crystal  system  theory  remark  pKa at 25 °C
the aqueous equilibrium [Mn(C4H4O6)(H2O)3] ⇌ [Mn(C4H3O6)(H2O)3]⁻ + H⁺  ligand, in any protonation state: L-tartrate  r2SCAN-D4/SMD//B3LYP-D4 with no outer waters and a literature proton hydration energy  the same calculation in ωB97M-V/SMD missed its lab check; the method's mean absolute error on like measurements is 4.0 log units  12.0